First-principles data

[WC+SOC] WGe2 (I4/mmm), at 3 gigapascals: D(E) averaged from about 0.2 eV below to about 0.2 eV above EF = 0.278 states/eV per atom, mean carrier speed at the Fermi energy = 4.550 10⁵ m/s
[optB88-vdW] Cd2SSe (P3m1), (0001)-plane biaxial strain: -0.5% (remark: doubtful: the differences between the cells may be largely numerical noise or rounding): reciprocal of the direction-averaged inverse hole effective mass = 0.226 m₀
[GGA-PBEsol] YGaN2 (P3m1): V/N = 14.6 Å³ per atom
[DFT-LDA] InAlSb2 (P3m1) (remark: without LO-TO splitting): highest phonon wavenumber at q = 0 (without LO–TO splitting) = 312 cm^-1
[DFT-LDA] Ga2AlAs3 (Imm2), +1.6% biaxial strain in the (001) plane, other dimensions held: theoretical Eg = 0.39 eV
[GGA-PBEsol] GaAl2As3 (P3m1), -2.4% biaxial strain in the (0001) plane (remark: without LO-TO splitting): highest phonon wavenumber at q = 0 (without LO–TO splitting) = 380 cm^-1
[GGA-PBEsol] GdCu5 (P6/mmm), +2% biaxial strain in the (0001) plane, other dimensions held: theoretical Eg = 0.00 eV
[DFT-LDA] GeC5 (P3m1): direction-averaged optical dielectric constant = 7.196, n∞ (orientational average) = 2.683, signed birefringence (nε − nω) = 0.024
[r2SCAN meta-GGA] Y3ScCu4 (Im-3m), (001)-plane biaxial strain: -1.5%: V/N = 19.5 Å³ per atom
[GGA-PBEsol] WAs2O7 (P21/c), (010)-plane biaxial strain: +2.4%: effective mass of electrons = 1.04 m₀
[PBE+U] MgCo3Ti4O12 (Im-3): maximum local spin moment = 2.690 μB
[GGA-PBEsol] BaSrZr2O6 (P4/mmm), +0.75% biaxial strain in the (001) plane (remark: doubtful): reciprocal of the direction-averaged inverse hole effective mass = 1.236 m₀